Within vdW-DF3-opt1, rhombohedral SnGeIn₂S₅ (R3m) is found to have a density of states within about 0.2 eV of the Fermi energy of 0.211 states/eV per atom.
Within hybrid DFT (HSE06), tetragonal LaTi₂Ga₂ (I4/mmm) is found to have a density of states within about 0.2 eV of the Fermi energy of 0.528 states/eV per atom, a spin polarization P close to the Fermi level of 4.21 % and a highest spin magnetic moment among all atomic sites of 1.235 Bohr magnetons.
monoclinic Co₂Fe₃ (C2/m) was studied in DFT (PBEsol), where its density of states within about 0.2 eV of the Fermi energy equals 0.812 states/eV per atom, its spin polarization P close to the Fermi level equals -53.95 %, its G_VRH equals 104.3 GPa, its VRH-averaged elastic modulus E equals 269.6 GPa, its highest spin magnetic moment among all atomic sites equals 2.578 Bohr magnetons and its νH equals 0.293.
orthorhombic TaWNb₂C₄ (Pmm2) (at the lattice parameters of TaWMo₂C₄) was studied in DFT (r2SCAN), where its density of states within about 0.2 eV of the Fermi energy equals 0.562 states/eV per atom.
Within DFT-LDA, IrNi4Zn5 (P4/mmm) is found to have a density of states within about 0.2 eV of the Fermi energy of 0.412 states/eV per atom.
Pb2CGe (P63mc) was studied in LDA+SOC, where its density of states within about 0.2 eV of the Fermi energy equals 0.327 states/eV per atom.
orthorhombic HfWSi (Ima2) was studied in hybrid DFT (HSE06), where its density of states within about 0.2 eV of the Fermi energy equals 0.356 states/eV per atom.
orthorhombic Ti₃Au₂NiGaAl₂ (Amm2) was studied in DFT (PBEsol), where its density of states within about 0.2 eV of the Fermi energy equals 0.789 states/eV per atom, its G_VRH equals 57.32 GPa, its VRH-averaged elastic modulus E equals 152.2 GPa, its νH equals 0.327, its longitudinal acoustic velocity (polycrystalline average) equals 5.074 km s⁻¹ and its speed of sound (shear waves, polycrystal) equals 2.571 km s⁻¹.